Calculated properties

crystal & method & remark & result \\
\hline
Fm-3m Cu (110)/Pnma InSbS3 (001) junction & r2SCAN+rVV10 & this method failed a lab check: work of separation & ideal work of separation (W_sep) 1.33 J/m2 \\
R-3 MgTiO3 (0001)/Pnnm OsP2 (010) junction & r2SCAN+rVV10 & - & ideal work of separation (W_sep) 0.537 J/m2; shortest interatomic distance across the interface 2.60 Å; interface dipole barrier -0.805 eV \\
Si0.875Ge0.125/Si0.78125Ge0.21875 on Si0.25Ge0.75(001) & HSE06 + SOC & - & conduction band offset (second layer relative to the first layer) 0.0833 eV; valence band offset (first layer relative to the second layer) -0.0404 eV; computed E_g(first layer) 0.662 eV; computed E_g(second layer) 0.705 eV \\
P2_1/c La2SiO5 (100)/R-3m RbTbSe2 (10-14) heterostructure & r2SCAN+rVV10 with HSE06 band edges & 4f levels left out & valence band offset (film relative to the substrate) -1.71 eV; conduction band offset (film relative to the substrate) 1.99 eV \\
MgBr2 on WTe2 & r2SCAN+rVV10 with HSE06 band edges & - & conduction band offset (top layer relative to the bottom layer) 1.37 eV \\
F-43m YNiBi (110)/I-42d AgGaTe2 (101) junction & r2SCAN+rVV10 & - & ideal work of separation (W_sep) 1.28 J/m2; shortest interatomic distance across the interface 2.57 Å; interface dipole barrier -0.727 eV \\
P3_112 V6C5 (0001)/Fm-3m CsH (110) junction, coincidence cell 2 & r2SCAN+rVV10 & this method failed a lab check: work of separation & ideal work of separation (W_sep) 1.61 J/m2 \\
Al2O3 with a PtSi3 metal gate & r2SCAN with HSE06 band edges & a learned potential made the glass; doubtful & Schottky barrier height for holes 4.25 eV \\
Be on amorphous HfSiO4 & r²SCAN & a learned potential made the glass & electrode work function (WF) after interface cleavage 4.25 eV; unrelaxed work of adhesion 1.97 J/m2 \\
Im-3m Li (100)/I4/mcm W2B (001) junction & r2SCAN+rVV10 & - & ideal work of separation (W_sep) 2.30 J/m2; shortest interatomic distance across the interface 2.40 Å; ΔΦ (film relative to the substrate) -2.09 eV \\
CdS1−xTex (x = 0.875)/CdSe1−xTex (x = 0.8125) heterojunction, coherently strained to (001)-oriented CdTe & HSE06 + SOC & - & conduction band offset (second layer relative to the first layer) -0.00270 eV; valence band offset (first layer relative to the second layer) 0.0321 eV; computed E_g(first layer) 1.10 eV; computed E_g(second layer) 1.13 eV \\
I4_1/amd CaCrO4 (100)/I-42d CuAlTe2 (103) junction & r2SCAN+rVV10 & - & ideal work of separation (W_sep) 0.428 J/m2; shortest interatomic distance across the interface 1.77 Å; interface dipole barrier 0.196 eV \\